Calculated properties

With SCAN, we obtain for a (110) thin film of mercury telluride (HgTe) (about 12 Å thick) an electron affinity χ of 4.52 eV. Calculations on an isolated sheet of SnGeSe2 (space group Pmc21) (1 layer) with DFT (LDA) (remark: doubtful) yield an electron affinity χ of 4.02 eV.